Formula, Symmetry, Functional, Total magnetic moment per atom [μ_B/atom]
CsCl-type AgGd, -, GGA-PBEsol, 3.59
CoZnTe2, P-4m2, WC, 0.00
GeFe4O7, P3, r²SCAN, 0.08
Sr3Mn2WO9, P63mc, PBE+U, 0.53